DFT results

PET-OMAD-S (machine-learned potential) predicts that B6N5P (space group Amm2) (remark: doubtful: it includes the strain energy of another functional's geometry) has a formation energy from the elements of -0.83 eV atom⁻¹. PBEsol predicts that AlMn3Pt4 (space group Im-3m) (remark: not the ground state) has a formation energy from the elements of -0.40 eV atom⁻¹.